Simulation summary

## H interstitial near the o-HfO2(100)/a-SiO2 interface, on the a-SiO2 side, 0.8 Å from interface 2, bonds: 1 O at charge +1, 2 Hf at charge -1
DFT-HSE06 results
remark: one site in one model; its depth differs with its charge; this method missed its lab check; includes rebonding
mass-weighted displacement ΔQ between the charge states (+1/-1): 8.2 amu^½ Å